Formula & Space group & Case & Theory & Result \\
\hline
TiSn4S2Se8 & P3m1 & - & r²SCAN+D3(BJ) & calculated largest energy gap near the Fermi level 0.331 eV; calculated energy gap between occupied and unoccupied states 0.331 eV \\
In4Hf2SnO12 & P1 & - & HSE06 & calculated VBM–CBM gap 3.7 eV \\
CuAgCdI4 & C2 & - & HSE06 & density 5.057 g/cc; mean nearest-neighbor separation 2.703 Å; avg. distance from Ag to its 4 NNs 2.864 Å; avg. distance from Cu to its 4 NNs 2.646 Å \\
SrLaAu$_{3}$ & Cmcm, orthorhombic & (001)-oriented surface, 4.6 Å slab & HSEsol & vacuum work function 3.5 eV \\